Within DFT-LDA, Cu2ZnCdGa2S6 (space group P1) (remark: doubtful: it includes the strain energy of another functional's geometry) is found to have a ΔH_mix relative to CuCdGaS3 (Cm) and CuZnGaS3 (Cm) of -1.685 meV/atom.